## Ca2SnTe3 (P-3m1), (11-20) surface, 8.9 Å film
GGA-PBEsol results
surface energy: 0.51 J/m²

## Ag3KTe2 (C2/m, monoclinic), (110) surface, 4.3 Å thick
PET-OMat-S+D3(BJ) (machine-learned potential) results
surface energy: 0.47 J/m²

## Ag2Ba2AsSb (P-6m2, hexagonal), (11-20) surface, 7.0 Å thick
GGA-PBEsol results
surface energy: 0.80 J/m²

## Ga2In3P2As3 (Cm, monoclinic), (010) surface, 4.1 Å thick
GGA-PBEsol results
surface energy: 0.52 J/m²